Calculated properties

According to r²SCAN on r²SCAN+rVV10 geometries, intact adsorbed acetic acid on bare ($\bar{1}$11) surface of monoclinic HfO$_{2}$ (coverage 0.76 × 10¹⁴ cm⁻²) (remark: at best metastable, as a reacted form is lower) has an adsorption-induced vacuum level shift ΔE$_{vac}$ (relative to the surface without adsorbate) of -0.33 eV.